formula & space group & case & theory & perpendicular strain ε_⊥ along the (0001) normal [%] \\
\hline
Ti2Ge5C7 & R3m & +1.2% biaxial strain in the (0001) plane & r²SCAN & -0.516 \\